Computed values

| Compound | System | Theory | Remark | Result |
|---|---|---|---|---|
| 4H-CSi | vanadium atom occupying a silicon lattice site next to an interstitial fluorine atom, 4H, q = 0, Si site (4 × C at 1.89–1.90 Å) | DFT (r2SCAN) | - | q_Bader(Si) averaged over 2 atoms 3.9 Å from the defect center 2.72 e; Si Bader charge (one atom, 4.5 Å from the defect center) 2.74 e; q_Bader(Si) averaged over 2 atoms 4.7 Å from the defect center 2.75 e |
| pristine p(2×2)-reconstructed Si(100) with buckled dimers | surface Si atom (bonded to 3 Si, and to Cl and Mo of the adsorbate; 0.4 Å below the adsorbate-free surface's top heavy atom) beside reacted MoCl5 (split into Cl3Mo (on Si) and 2 × Cl (on Si)), adsorbed at a surface density of 0.85 × 10¹⁴ per cm² | r2SCAN on r2SCAN+rVV10 geometries | other products may be lower | Bader charge on Si in the ground state 0.22 e; Bader charge on Si in the core-hole state, including the charge of the hole -0.77 e |